Computed values

tetragonal BeInAlSe4 in I-4 by MACE-MPA-0 (machine-learned potential) -> cell volume per atom 25.0 Å3/atom